Computed values

Task: estimate the MACE-MPA-0 (machine-learned potential) result for BaIrNiSi₂ (I4̄m2, #119).
Answer: G_H 35.15 GPa, Hill-averaged Young's modulus 91.21 GPa, elastic modulus C11 137.1 GPa, elastic modulus C12 40.84 GPa, elastic modulus C13 60.69 GPa and elastic modulus C33 86.37 GPa

Q: What does PBEsol give for a neutral P interstitial in B₄PAsSb₂ (Pmm2, #25) (64-atom cell) (remark: doubtful)?
A: The M_tot per cell is 0.250 μ_B and the maximum spin magnetic moment on a single atom is 0.021 μ_B.

Q: What does PBEsol give for Zr-site Ba (8-fold site) in D88 Zr₅Si₃ (1 in 20)?
A: The density of electronic states g(E) within roughly 0.4 eV on either side of the Fermi level is 0.607 states/eV per atom.

Q: What does HSE06 give for a (100) surface slab of Zr₂ZnIn (about 11 Å thick ({110} on the underlying tetragonal axes), with Cd for the outermost In)?
A: The calculated bandgap energy is 0.0 eV.

Q: What does r2SCAN give for a PbO₂(100) slab (I4/m, #87) (11.2 Å film)?
A: The conduction band minimum below the vacuum level is 7.3 eV.

Task: estimate the r2SCAN result for Fe substituting for Ta in A15 Ta3Au (Pm-3n) (1 in 24).
Answer: energy of substitution 0.5 eV

Task: estimate the r2SCAN result for a (101̄1) surface slab of PtAg (about 9 Å thick ({20-21} on the underlying hexagonal axes), with Cu for the outermost Ag).
Answer: workfunction 4.8 eV

Q: What does r2SCAN give for Sn-site Pb in Pd₂AuSnSb (P3m1, #156) (1 in 6)?
A: The density of electronic states g(E) within roughly 0.4 eV on either side of the Fermi level is 0.368 states/eV per atom.